Calculated properties

Formula	Case	Theory	Remark	Final-state energy with products adsorbed, relative to reactants at infinite separation [eV]
amorphous Al2O3 with 7.2 OH/nm²	reaction MoCl5 → MoCl4* + Cl* at a full inhibitor layer of methanesulfonic acid (bound by MeSO3H + OH* → CH3SO3* + H2O; 3.6 per nm²), less one molecule per cell,, surface cell area 1.11 nm²	optB88-vdW//r²SCAN+rVV10	not checked against measurements; one patch of a glass that a learned potential made; the slab has a lower form	-1.55